Relaxed structures from a DFT study of P on N's site at the perfect basal screw dislocation in GaN (P63mc)

They can include metastable forms and reference structures, such as a clean host or a free molecule. Learned potentials proposed many of the starting structures, and made any amorphous part.

The defect in the dipole's cell (Ga288N287P, charge +1, net moment 1 μB), relaxed in r2SCAN:
576
Lattice="16.6421 -15.5336 1.5917 16.5744 15.5336 -1.592 0 0 12.7345" pbc="T T T"
N 23.269 7.448 -0.693
Ga 10.368 8.067 -0.628
N 12.209 7.446 -0.472
Ga 21.431 8.097 -0.522
N 21.435 10.048 -0.496
Ga 12.212 10.66 -0.48
N 21.421 4.9 -0.42
Ga 12.221 5.495 -0.417
N 17.739 7.46 -0.41
Ga 15.898 8.091 -0.399
N 15.9 10.042 -0.397
Ga 17.739 10.682 -0.394
Ga 21.371 2.967 -0.28
N 15.907 4.865 -0.317
Ga 17.74 5.511 -0.33
N 17.732 12.632 -0.317
Ga 15.896 13.264 -0.288
N 12.205 2.262 -0.187
Ga 15.893 2.915 -0.152
N 17.729 2.275 -0.147
Ga 23.116 0.455 -0.04
N 15.93 -0.317 0.132
N 21.393 -0.325 0.134
Ga 17.756 0.328 0.104
Ga 12.24 0.318 0.177
N 3.859 2.273 0.211
Ga 29.748 2.921 0.198
N 17.769 -2.902 0.32
Ga 15.927 -2.267 0.294
N 26.004 2.259 0.343
N 12.245 -2.915 0.386
Ga 21.453 -2.286 0.398
N 10.43 -0.322 0.375
Ga 10.412 -2.265 0.53
Ga 23.289 -4.904 0.63
N 23.274 -2.956 0.594
Ga 7.609 2.9 0.561
N 7.612 4.851 0.612
Ga 26.047 5.508 0.62
N 10.403 -5.492 0.65
N 27.016 -5.512 0.939
Ga 6.699 -4.842 0.936
Ga 24.2 8.097 0.877
N 6.689 -2.89 0.964
Ga 24.214 2.898 1
N 24.218 4.849 0.969
Ga 9.444 5.483 0.966
N 9.432 7.439 0.955
Ga 27.014 -2.293 1.083
N 20.501 7.469 1.087
Ga 13.136 8.081 1.127
N 13.138 10.033 1.117
Ga 20.504 10.682 1.113
N 28.85 -2.919 1.219
Ga 4.853 -2.269 1.177
N 27.032 -0.334 1.249
N 9.392 2.248 1.242
N 13.149 4.857 1.197
Ga 20.498 5.526 1.181
N 14.977 7.452 1.193
Ga 18.66 8.1 1.175
N 18.664 10.048 1.188
Ga 14.977 10.673 1.197
Ga 6.644 0.35 1.32
N 18.668 4.872 1.267
Ga 14.983 5.502 1.262
N 14.973 12.624 1.289
Ga 18.659 13.267 1.283
N 4.837 -0.319 1.395
Ga 28.881 0.333 1.438
N 20.488 2.281 1.367
Ga 13.136 2.91 1.395
Ga 18.65 2.923 1.422
N 32.534 -0.319 1.47
Ga 1.15 0.328 1.489
N 14.971 2.27 1.454
N 15 -13.263 1.732
N 18.706 -0.311 1.721
Ga 14.999 0.322 1.704
Ga 20.533 0.346 1.723
Ga 18.679 -12.614 1.757
N 13.176 -0.321 1.784
P 24.39 -0.244 1.847
N 28.812 2.268 1.787
Ga 4.794 2.923 1.843
N 18.694 -10.665 1.914
Ga 15.017 -10.027 1.923
N 15.008 -2.907 1.901
Ga 18.694 -2.265 1.901
Ga 26.998 2.952 1.926
N 13.178 -10.67 1.989
Ga 20.531 -10.03 2
N 15.007 -8.079 1.992
Ga 18.691 -7.441 2.007
N 18.696 -5.489 1.995
Ga 15.008 -4.856 1.99
N 20.537 -2.897 2.005
Ga 13.169 -2.27 1.95
Ga 9.444 0.319 1.958
N 6.59 2.242 2.026
N 20.528 -8.082 2.095
Ga 13.169 -7.439 2.059
N 13.17 -5.494 2.072
Ga 20.535 -4.861 2.067
N 9.462 -8.08 2.23
N 9.462 -2.901 2.163
Ga 24.239 -2.491 2.241
N 26.998 4.876 2.17
Ga 6.662 5.482 2.194
Ga 24.234 -7.465 2.3
N 24.239 -5.501 2.269
Ga 9.471 -4.849 2.255
N 7.633 -5.486 2.505
Ga 26.099 -4.915 2.534
Ga 7.639 -2.253 2.546
N 23.27 7.45 2.49
N 26.097 -2.966 2.637
N 10.389 4.848 2.598
Ga 23.274 5.501 2.571
Ga 10.37 8.063 2.567
N 12.212 7.443 2.713
Ga 21.432 8.1 2.664
N 21.436 10.049 2.688
Ga 12.216 10.659 2.708
N 3.921 -2.9 2.768
Ga 29.781 -2.277 2.839
N 7.687 -0.31 2.759
N 23.212 2.26 2.777
Ga 10.378 2.904 2.831
N 21.434 4.882 2.768
Ga 12.222 5.493 2.767
N 17.739 7.458 2.773
Ga 15.899 8.09 2.785
N 15.901 10.04 2.787
Ga 17.739 10.681 2.789
Ga 21.401 2.937 2.929
N 15.907 4.864 2.867
Ga 17.74 5.51 2.853
N 17.734 12.631 2.867
Ga 15.898 13.264 2.897
N 29.784 -0.322 3.018
Ga 3.902 0.338 3.035
Ga 26.253 0.46 3.014
N 12.205 2.262 2.996
N 17.728 2.274 3.034
Ga 15.893 2.915 3.03
N 2.077 -0.316 3.055
Ga 31.619 0.324 3.081
N 17.755 -13.261 3.327
Ga 15.928 -12.616 3.338
N 15.932 -0.317 3.311
Ga 17.758 0.329 3.28
N 21.477 -0.317 3.39
Ga 12.239 0.318 3.36
N 3.859 2.273 3.394
Ga 29.751 2.923 3.393
N 15.935 -10.668 3.502
Ga 17.773 -10.026 3.511
N 17.769 -2.903 3.498
Ga 15.928 -2.267 3.476
N 21.461 -10.66 3.594
Ga 12.26 -10.018 3.603
N 17.769 -8.076 3.592
Ga 15.93 -7.441 3.583
N 15.932 -5.491 3.583
Ga 17.769 -4.855 3.577
N 12.245 -2.914 3.568
Ga 21.466 -2.281 3.601
N 10.429 -0.322 3.558
N 26.067 2.329 3.574
N 12.241 -8.074 3.659
Ga 21.457 -7.458 3.7
N 21.458 -5.505 3.677
Ga 12.243 -4.859 3.669
Ga 10.412 -2.265 3.713
Ga 23.228 0.428 3.715
Ga 7.609 2.9 3.745
Ga 10.4 -7.439 3.807
N 10.403 -5.492 3.833
N 23.288 -2.947 3.843
N 7.612 4.85 3.796
Ga 26.067 5.511 3.813
N 23.3 -8.095 3.873
Ga 23.298 -4.904 3.859
N 27.021 -5.52 4.144
Ga 6.7 -4.842 4.12
N 6.689 -2.889 4.148
N 9.432 7.432 4.143
Ga 24.203 8.095 4.062
Ga 24.252 2.954 4.208
N 24.232 4.881 4.158
Ga 9.444 5.479 4.152
Ga 27.03 -2.287 4.271
N 20.502 7.463 4.269
Ga 13.137 8.081 4.312
N 13.141 10.032 4.304
Ga 20.504 10.683 4.297
N 28.858 -2.922 4.405
Ga 4.853 -2.269 4.36
N 9.392 2.248 4.426
N 13.149 4.858 4.382
Ga 14.982 5.502 4.445
Ga 20.5 5.518 4.363
N 14.977 7.452 4.377
Ga 18.661 8.097 4.358
N 18.664 10.046 4.372
Ga 14.979 10.671 4.382
N 27.096 -0.332 4.51
Ga 6.644 0.35 4.503
N 18.667 4.872 4.45
N 14.979 12.621 4.474
Ga 18.659 13.267 4.467
N 4.837 -0.319 4.578
N 14.969 2.27 4.635
N 20.467 2.269 4.553
Ga 13.135 2.91 4.578
Ga 18.641 2.924 4.606
N 32.538 -0.319 4.655
Ga 1.153 0.328 4.673
Ga 28.906 0.324 4.656
N 15.002 -13.263 4.916
Ga 18.68 -12.614 4.94
N 18.681 -0.321 4.901
Ga 14.998 0.322 4.884
Ga 20.489 0.336 4.929
N 13.175 -0.322 4.965
N 28.836 2.268 4.984
Ga 4.794 2.923 5.026
N 18.694 -10.664 5.097
Ga 15.017 -10.027 5.107
N 15.007 -2.908 5.082
Ga 13.169 -2.27 5.133
Ga 18.686 -2.274 5.084
Ga 9.444 0.32 5.141
N 13.178 -10.668 5.173
Ga 20.532 -10.027 5.184
N 15.007 -8.079 5.176
Ga 13.17 -7.438 5.243
Ga 18.691 -7.442 5.191
N 18.693 -5.491 5.179
Ga 15.007 -4.856 5.173
N 20.527 -2.906 5.187
N 6.59 2.241 5.21
Ga 27.027 2.945 5.171
N 20.529 -8.079 5.279
N 13.17 -5.493 5.255
Ga 20.532 -4.863 5.253
N 9.462 -2.902 5.346
N 24.307 -0.326 5.255
N 9.468 -8.078 5.415
Ga 9.472 -4.85 5.439
Ga 24.252 -2.282 5.428
N 27.005 4.875 5.373
Ga 6.661 5.481 5.378
Ga 24.238 -7.468 5.491
N 24.247 -5.512 5.463
N 7.634 -5.488 5.689
Ga 26.083 -4.873 5.715
Ga 7.639 -2.253 5.729
N 23.269 7.453 5.675
Ga 10.367 8.075 5.747
N 26.073 -2.914 5.814
N 10.389 4.848 5.783
Ga 23.27 5.507 5.76
Ga 21.43 8.1 5.846
N 7.687 -0.31 5.943
N 23.201 2.221 5.9
N 21.434 4.875 5.95
N 12.208 7.448 5.896
N 21.435 10.049 5.871
Ga 12.212 10.662 5.89
N 3.921 -2.9 5.952
Ga 29.787 -2.28 6.028
Ga 10.377 2.904 6.016
N 15.905 4.865 6.05
Ga 12.22 5.496 5.95
Ga 17.739 5.51 6.036
N 17.739 7.458 5.956
Ga 15.899 8.09 5.969
N 15.901 10.04 5.972
Ga 17.74 10.68 5.973
Ga 26.068 0.327 6.083
Ga 21.402 2.927 6.102
N 17.736 12.63 6.051
Ga 15.9 13.263 6.082
N 2.078 -0.317 6.239
N 29.809 -0.33 6.219
Ga 3.903 0.338 6.219
N 12.204 2.262 6.179
N 17.721 2.273 6.217
Ga 15.888 2.916 6.213
Ga 31.63 0.322 6.274
N 17.758 -13.26 6.51
Ga 15.93 -12.617 6.523
N 15.922 -0.319 6.494
Ga 12.238 0.318 6.542
Ga 17.744 0.328 6.466
N 21.445 -0.325 6.558
N 3.86 2.273 6.578
Ga 29.764 2.92 6.584
N 15.936 -10.669 6.686
Ga 17.773 -10.026 6.695
N 17.763 -2.906 6.682
Ga 15.924 -2.269 6.66
N 10.428 -0.322 6.741
Ga 23.253 0.335 6.692
N 26.009 2.254 6.727
N 21.461 -10.661 6.777
Ga 12.265 -10.018 6.794
N 12.243 -8.074 6.843
N 17.768 -8.077 6.776
Ga 15.93 -7.441 6.767
N 15.93 -5.492 6.767
Ga 17.767 -4.857 6.761
N 12.244 -2.915 6.752
Ga 21.455 -2.282 6.781
Ga 21.462 -7.451 6.884
N 21.466 -5.496 6.859
Ga 12.243 -4.86 6.853
Ga 10.412 -2.265 6.896
Ga 7.61 2.899 6.928
Ga 10.401 -7.44 6.995
N 10.403 -5.492 7.018
Ga 23.304 -4.864 7.026
N 23.292 -2.906 6.997
N 7.613 4.849 6.979
Ga 26.053 5.506 7
N 23.299 -8.098 7.058
Ga 24.202 8.098 7.246
N 27.014 -5.503 7.319
Ga 6.7 -4.842 7.303
N 6.689 -2.889 7.332
N 24.22 4.855 7.333
Ga 9.443 5.485 7.334
N 9.43 7.439 7.323
Ga 24.217 2.911 7.367
Ga 4.854 -2.269 7.544
Ga 27.026 -2.276 7.453
Ga 20.498 5.517 7.542
N 20.501 7.463 7.451
Ga 13.135 8.083 7.495
Ga 18.661 8.097 7.541
N 13.138 10.033 7.487
Ga 20.504 10.684 7.48
N 28.855 -2.922 7.588
N 27.051 -0.329 7.636
N 9.393 2.247 7.61
N 13.147 4.859 7.565
N 18.664 4.873 7.633
Ga 14.98 5.503 7.628
N 14.976 7.453 7.56
N 18.664 10.046 7.556
Ga 14.976 10.673 7.565
Ga 6.644 0.35 7.687
N 20.464 2.273 7.729
N 14.973 12.623 7.657
Ga 18.659 13.267 7.651
N 4.837 -0.319 7.763
N 32.545 -0.321 7.846
Ga 28.862 0.319 7.813
N 14.966 2.27 7.819
Ga 13.132 2.912 7.761
Ga 18.639 2.924 7.785
Ga 1.156 0.328 7.859
N 15.013 -13.264 8.105
Ga 18.681 -12.613 8.124
N 13.17 -0.322 8.149
N 18.672 -0.319 8.081
Ga 14.99 0.322 8.068
Ga 20.487 0.338 8.087
N 28.816 2.265 8.157
Ga 4.794 2.922 8.209
N 18.695 -10.663 8.281
Ga 15.02 -10.027 8.293
N 15.004 -2.909 8.266
Ga 13.167 -2.27 8.317
Ga 18.682 -2.271 8.266
N 24.305 -0.324 8.344
Ga 9.445 0.319 8.325
Ga 26.991 2.913 8.324
N 13.184 -10.67 8.361
Ga 20.533 -10.026 8.366
N 15.008 -8.079 8.36
Ga 13.169 -7.44 8.429
Ga 18.691 -7.443 8.374
N 13.169 -5.495 8.44
N 18.693 -5.492 8.362
Ga 15.006 -4.857 8.357
Ga 20.531 -4.863 8.434
N 20.52 -2.909 8.368
N 6.59 2.241 8.393
N 20.53 -8.077 8.46
N 9.462 -2.901 8.53
N 26.995 4.854 8.548
N 9.463 -8.081 8.6
N 24.242 -5.5 8.636
Ga 9.472 -4.849 8.623
Ga 24.245 -2.273 8.596
Ga 6.661 5.48 8.559
Ga 24.235 -7.458 8.669
N 7.634 -5.485 8.873
Ga 26.078 -4.865 8.896
Ga 7.64 -2.253 8.913
Ga 23.268 5.504 8.934
N 23.268 7.452 8.856
Ga 10.366 8.078 8.928
N 26.066 -2.909 8.996
N 10.389 4.848 8.964
Ga 21.43 8.1 9.028
N 3.921 -2.9 9.136
N 7.687 -0.311 9.127
N 23.195 2.245 9.072
N 21.429 4.88 9.132
Ga 12.22 5.497 9.134
N 12.207 7.449 9.08
N 17.738 7.46 9.14
N 21.435 10.049 9.054
Ga 12.21 10.664 9.072
Ga 29.78 -2.276 9.207
Ga 26.05 0.316 9.221
Ga 10.378 2.904 9.199
N 15.903 4.866 9.233
Ga 17.736 5.512 9.218
Ga 15.898 8.091 9.152
N 15.9 10.042 9.155
Ga 17.739 10.681 9.156
N 17.733 12.631 9.235
Ga 21.394 2.933 9.277
Ga 15.896 13.264 9.264
N 2.079 -0.317 9.426
N 29.788 -0.325 9.387
Ga 3.903 0.338 9.404
Ga 31.614 0.322 9.449
N 12.205 2.262 9.364
N 17.718 2.274 9.398
Ga 15.885 2.917 9.396
Ga 17.733 0.328 9.642
N 17.761 -13.26 9.696
Ga 15.934 -12.617 9.71
N 15.914 -0.32 9.676
N 21.429 -0.322 9.719
Ga 12.239 0.318 9.728
Ga 23.233 0.35 9.741
Ga 15.922 -2.269 9.843
N 3.861 2.273 9.763
Ga 29.749 2.917 9.757
N 15.938 -10.669 9.872
Ga 17.774 -10.027 9.88
Ga 17.766 -4.858 9.943
N 12.245 -2.914 9.937
N 17.76 -2.907 9.864
N 10.429 -0.322 9.926
N 25.998 2.247 9.904
N 21.461 -10.662 9.959
Ga 12.255 -10.027 9.974
N 12.239 -8.08 10.027
N 17.768 -8.077 9.959
Ga 15.929 -7.442 9.952
N 15.929 -5.493 9.951
N 21.464 -5.498 10.042
Ga 12.243 -4.86 10.037
Ga 21.45 -2.279 9.956
Ga 21.461 -7.452 10.066
Ga 10.412 -2.265 10.081
Ga 7.609 2.9 10.112
N 23.298 -8.099 10.236
Ga 10.4 -7.439 10.177
N 10.403 -5.492 10.201
Ga 23.301 -4.862 10.201
N 23.285 -2.904 10.169
N 7.612 4.849 10.162
Ga 26.053 5.507 10.174
Ga 24.201 8.094 10.428
N 27.011 -5.5 10.5
Ga 6.7 -4.842 10.487
N 6.69 -2.889 10.516
Ga 24.216 2.931 10.525
N 24.22 4.869 10.511
Ga 9.444 5.481 10.516
N 9.431 7.434 10.503
Ga 27.018 -2.274 10.632
N 20.5 7.469 10.634
Ga 4.854 -2.269 10.728
N 13.148 4.858 10.748
Ga 20.493 5.526 10.721
N 14.976 7.453 10.744
Ga 13.136 8.083 10.678
Ga 18.659 8.1 10.725
N 13.138 10.034 10.668
N 18.663 10.048 10.739
Ga 14.976 10.674 10.748
Ga 20.504 10.683 10.664
N 28.849 -2.919 10.77
N 27.041 -0.326 10.799
N 9.393 2.248 10.793
N 18.661 4.876 10.815
Ga 14.982 5.502 10.813
N 14.97 12.625 10.84
Ga 18.658 13.268 10.834
N 4.838 -0.319 10.947
Ga 6.645 0.35 10.871
N 20.458 2.279 10.909
Ga 13.135 2.911 10.946
N 32.534 -0.319 11.025
Ga 1.15 0.327 11.041
Ga 28.852 0.321 10.983
N 14.97 2.271 11.006
Ga 18.632 2.928 10.966
Ga 20.453 0.341 11.239
N 15.003 -13.263 11.284
Ga 18.682 -12.614 11.309
N 13.175 -0.321 11.335
N 18.653 -0.322 11.256
Ga 14.998 0.322 11.256
N 28.81 2.266 11.337
Ga 18.68 -2.273 11.447
N 24.285 -0.307 11.426
Ga 4.795 2.923 11.394
N 13.179 -10.671 11.542
N 18.695 -10.664 11.466
Ga 15.016 -10.028 11.475
Ga 20.532 -10.028 11.549
N 15.006 -8.079 11.544
N 18.689 -5.492 11.545
Ga 15.007 -4.857 11.541
N 15.007 -2.908 11.453
N 20.518 -2.911 11.547
Ga 13.169 -2.269 11.502
Ga 9.445 0.32 11.509
Ga 26.988 2.924 11.489
N 20.528 -8.081 11.642
Ga 13.168 -7.442 11.611
Ga 18.69 -7.443 11.558
N 13.17 -5.496 11.623
Ga 20.528 -4.866 11.613
N 6.59 2.242 11.578
N 9.462 -2.902 11.714
N 26.993 4.861 11.726
Ga 6.662 5.481 11.744
N 9.464 -8.08 11.781
Ga 24.236 -7.469 11.846
N 24.244 -5.514 11.807
Ga 9.471 -4.85 11.806
Ga 24.23 -2.261 11.765
N 7.633 -5.488 12.056
Ga 26.073 -4.865 12.076
Ga 7.64 -2.253 12.097
N 10.389 4.848 12.149
Ga 23.269 5.497 12.12
N 26.055 -2.902 12.179
N 23.184 2.324 12.226
N 3.92 -2.9 12.319
N 7.688 -0.31 12.311
Ga 29.776 -2.278 12.387
Ga 26.039 0.344 12.359
Ga 10.378 2.905 12.383
N 2.076 -0.316 12.607
N 29.775 -0.324 12.565
Ga 3.902 0.339 12.587
Ga 31.614 0.324 12.631
N 17.756 -13.261 12.879
Ga 15.929 -12.617 12.889
N 15.936 -10.669 13.054
N 21.461 -10.66 13.144
Ga 17.773 -10.027 13.063
N 17.769 -8.077 13.144
Ga 15.93 -7.441 13.135
N 15.932 -5.491 13.135
Ga 17.769 -4.855 13.129
Ga 12.254 -10.024 13.155
N 12.239 -8.078 13.21
Ga 21.455 -7.461 13.249
N 21.45 -5.51 13.225
Ga 12.243 -4.86 13.22
N 23.298 -8.096 13.421
Ga 10.399 -7.44 13.359
